| crystal | symmetry | theory | σ_abs/V for a small spherical nanoparticle in water at λ = 400–700 nm [μm²/μm³] | σ_abs/V for a small spherical nanoparticle in water at λ = 700–1350 nm [μm²/μm³] |
|---|---|---|---|---|
| cubic SrMgRh4 | F-43m | DFT-r2SCAN | 17 | 2.4 |